Q: What does LAK on r²SCAN geometries give for an In atom (bonded to 6 O; 3.64 Å from the defect) at an O vacancy (charge 0; the missing O was bonded to 1 In, 1 Ga and 1 Zn; nearest metals Ga at 1.7 Å, Zn at 1.8 Å, In at 2.4 Å, Zn at 3.2 Å and In at 3.4 Å) in InGaZnO$_4$ in the amorphous state (remark: such values missed their lab check, which had only other elements; a learned potential made the glass)?
A: The ¹¹⁵In quadrupole coupling C_Q (eQV_zz/h) is -118 MHz.

Task: estimate the r²SCAN result for an In atom (bonded to 5 O; to 6 O without the defect; 2.66 Å from the defect) at an O vacancy (charge 0; the missing O was bonded to 2 In, 1 Ga and 1 Zn; nearest metals Ga at 1.6 Å, In at 1.8 Å, Zn at 2.3 Å, In at 2.7 Å and In at 3.5 Å) in amorphous oxide with a metal composition of In:Ga:Zn = 5:1:6 (remark: such values missed their lab check, which had only other elements; a learned potential made the glass).
Answer: ¹¹⁵In quadrupole coupling C_Q (eQV_zz/h) -285 MHz and quadrupolar asymmetry parameter η$_Q$ 0.29